| Crystal | Symmetry | Case | Theory | Result |
|---|---|---|---|---|
| PbCdCu2S4 | I-42m, #121 | - | rSCAN | density of states within about 0.2 eV of the Fermi level 0.196 states/eV per atom |
| TiTaSi2C4 | P3m1, #156 | - | HISS+SOC | density of states within about 0.2 eV of the Fermi level 0.205 states/eV per atom |
| RuTi3 | P4/mmm, #123 | - | AM05 | density of states within about 0.2 eV of the Fermi level 1.274 states/eV per atom; mean Fermi velocity 2.833 10⁵ m/s |
| HgCu2GeTe2SSe | Cm, #8 | uniaxial strain ∥ [001]: +2.4% | MS-PBEl | density of states within about 0.2 eV of the Fermi level 0.082 states/eV per atom; energy relative to the unstrained cell 2.775 meV/atom; uniaxial stress, positive in tension 1.675 GPa |
| Ca2PtZn | Amm2 | - | DFT-HSE06 | density of states within about 0.2 eV of the Fermi level 0.429 states/eV per atom; mean Fermi velocity 5.775 10⁵ m/s; shear modulus (Hill average) 20.52 GPa; Young's modulus (Hill average) 53.35 GPa; Poisson's ratio (Hill average) 0.300; longitudinal speed of sound in a polycrystal 3.566 km/s |
| CuTi2Ge | P4/mmm, #123 | biaxial ε∥ = +1%, (001) plane | DFT-r2SCAN | density of states within about 0.2 eV of the Fermi level 0.926 states/eV per atom; mean Fermi velocity 2.570 10⁵ m/s; energy relative to the unstrained cell 1.213 meV/atom; mean in-plane stress, positive in tension 1.201 GPa |
| ScYCS | P-3m1, #164 | - | DFT-PBEsol | density of states within about 0.2 eV of the Fermi level 0.080 states/eV per atom; shear modulus (Hill average) 83.97 GPa; Young's modulus (Hill average) 204.8 GPa; elastic constant C11 227.3 GPa; elastic constant C12 68.34 GPa; elastic constant C13 61.83 GPa |
| InBa5 | P4/mmm, #123 | - | DFT-PBEsol | density of states within about 0.2 eV of the Fermi level 1.498 states/eV per atom; shear modulus (Hill average) 6.91 GPa; Young's modulus (Hill average) 16.96 GPa; elastic constant C11 24.24 GPa; elastic constant C12 2.91 GPa; elastic constant C13 7.46 GPa |
| CrMo3 | Immm, #71 | biaxial ε∥ = +1%, (001) plane | DFT-r2SCAN | density of states within about 0.2 eV of the Fermi level 0.621 states/eV per atom; mean Fermi velocity 6.342 10⁵ m/s; energy relative to the unstrained cell 3.860 meV/atom; mean in-plane stress, positive in tension 3.978 GPa |
| NiIrScMg | F-43m, #216 | - | r2SCAN+SOC | density of states within about 0.2 eV of the Fermi level 0.345 states/eV per atom |
| Ga2In2N3As | Pmm2, #25 | biaxial ε∥ = +1.2%, (010) plane | DFT-HSE06 | density of states within about 0.2 eV of the Fermi level 0.079 states/eV per atom; energy relative to the unstrained cell 3.231 meV/atom; mean in-plane stress, positive in tension 2.731 GPa |
| CuAuBa | P-6m2, #187 | - | DFT-HSE06 | density of states within about 0.2 eV of the Fermi level 0.371 states/eV per atom; mean Fermi velocity 5.520 10⁵ m/s; shear modulus (Hill average) 18.88 GPa; Young's modulus (Hill average) 49.34 GPa; elastic constant C11 75.45 GPa; elastic constant C12 40.53 GPa |
| VW2S5Te | Cm, #8 | - | MS1 | density of states within about 0.2 eV of the Fermi level 0.151 states/eV per atom; spin polarisation near the Fermi level -15.08 %; largest spin moment on one atom 0.790 μB |
| V3Cu | Cmmm | - | SCAN+rVV10 | density of states within about 0.2 eV of the Fermi level 0.891 states/eV per atom; mean Fermi velocity 3.401 10⁵ m/s |
| eta-Sn4Au | Ccce, #68 | uniaxial ε_[001] = +1.6%, ε⊥ = 0 | r2SCAN+SOC | density of states within about 0.2 eV of the Fermi level 0.421 states/eV per atom; energy relative to the unstrained cell 1.965 meV/atom; uniaxial stress, positive in tension 1.522 GPa |
| Nb3TiB4 | Pmm2, #25 | - | DFT-PBEsol | density of states within about 0.2 eV of the Fermi level 0.274 states/eV per atom; shear modulus (Hill average) 206.0 GPa; Young's modulus (Hill average) 490.3 GPa; Poisson's ratio (Hill average) 0.190; longitudinal speed of sound in a polycrystal 8.785 km/s; transverse speed of sound in a polycrystal 5.435 km/s |